Simulation summary

1. amorphous InGaZnO4 generated with a cooling rate of 270 K/ps, O atom (bonded to 2 Ga and 1 Zn; 2.55 Å from the defect) at an O vacancy holding one H (charge +1; as H on metal; the missing O was bonded to 2 In, 1 Ga and 1 Zn; nearest metals In at 2.0 Å, Zn at 2.2 Å, In at 2.8 Å, Ga at 3.3 Å and Ga at 3.5 Å): HSE06 on r²SCAN geometries (remark: such values missed their lab check; a learned potential made the glass; includes a lasting rearrangement of the glass) electric quadrupole coupling constant C_Q of the O-17 nucleus 4.88 MHz